We ran r²SCAN on ordered Hg0.5Zn0.5S0.25Te0.75 [Cm, no. 8] (remark: doubtful: the gap is so narrow that the bands may be inverted) and found that its hole effective mass (harmonic mean over directions) is 0.095 m₀.